{"formula": "reconstructed amorphous SiO2 with free OH, plus 5.5 HF per nm²", "case": "recoil ejection of SiF2(OH) from the surface, single trajectory, recoil energy 14.24 eV, whole SiF2(OH) group kicked along the outward surface normal, 1 Si–O bond to the surface, group's Si atom 1.40 Å below the topmost atom, 1.45 nm² cell, 0 K", "xc": "r2SCAN molecular dynamics", "remark": "a learned potential made the glass", "vertical displacement of SiF2(OH) at 127.3 fs [Å]": 3.52, "vertical displacement of SiF2(OH) at 164.8 fs [Å]": 4.00, "vertical displacement of SiF2(OH) at 204.96 fs [Å]": 4.52}